Q: What does PBEsol ΔSCF on r²SCAN+rVV10 geometries give for a surface Ti atom (bonded to 5 O, and to Cl of the adsorbate; 0.6 Å below the adsorbate-free surface's top heavy atom) beside reacted SiHCl3 (split into Cl2HSi (on O and Ti) and Cl (on Ti)) on pristine anatase TiO2(101) (coverage 0.86 per nm²) (remark: its lab check passed, but had no case like this; its calibration, in a metal, may not carry over; other products may be lower; less sure for a transition metal in a compound)?
A: The binding energy E_b of the titanium 2p3/2 level with respect to the vacuum level of the surface without adsorbates (calibrated to one measured line) is 463.14 eV.

Q: What does optB86b-vdW on r²SCAN geometries give for dissolved Ta in RhSi in Pnma (rich limits set by the pure elements or spontaneous vacancies, ignoring other compounds) (remark: not checked against measurements)?
A: The equilibrium activation energy for diffusion by the interstitial mechanism, relative to its most stable site (Rh-rich limit) is 4.26 eV and the equilibrium activation energy for diffusion by the interstitial mechanism, relative to its most stable site (Si-rich limit) is 4.43 eV.

Q: What does HSE06 hybrid DFT give for Zn_Al in wurtzite AlN (charge 0, spin 1/2, about C3v symmetry, nucleus: N with 4 Al at 1.89 to 1.90 Å, 2.92 Å from the atom with the most spin, mean of 3 alike)?
A: The principal component of A(¹⁴N) with the smallest absolute value is 0.10 MHz, the nitrogen-14 hyperfine interaction tensor eigenvalue with the middle absolute value is 0.13 MHz, the largest-magnitude principal value of the ¹⁴N hyperfine tensor is 7.46 MHz and the core-polarization correction to the ¹⁴N Fermi-contact hyperfine coupling is -2.33 MHz.

Task: estimate the r2SCAN meta-GGA result for the Vac_O-N_O complex in HfSiO4 in I41/amd, No. 141 (in its lowest form at each charge) (remark: the supercell may bias an open shell's anisotropy; not checked against measurements).
Answer: sensitivity of the defect formation energy to biaxial tensile strain in the (001) plane, charge state +2, electron chemical potential at the VBM -109 meV/%, lowest slope of formation energy vs. tensile strain among defect orientations, uniaxial stress along [100], charge +2, Fermi level at the valence band maximum -164 meV/% and max. dE_f/dε over orientations (uniaxial stress ∥ [100], tensile ε > 0, q = +2, E_F = E_VBM) 61 meV/%